With HSE06, we obtain for TiSiC2(11-20) (space group P3m1, No. 156) (6.5-Å-thick slab) an ionization potential of 4.6 eV.